Computed values

## monoclinic cobalt niobium silicide CoNb2Si2 [C2/m, no. 12]
r2SCAN meta-GGA results
density of states within about 0.2 eV of the Fermi level: 0.497 states/eV per atom

## tetragonal Hf-V-In compound Hf2VIn [P4/mmm, no. 123], biaxially strained by +1% in the (001) plane
r²SCAN+rVV10 results
density of states within about 0.2 eV of the Fermi level: 1.006 states/eV per atom
mean Fermi velocity: 2.923 10⁵ m/s
energy relative to the unstrained cell: 1.684 meV/atom
mean in-plane stress, positive in tension: 1.392 GPa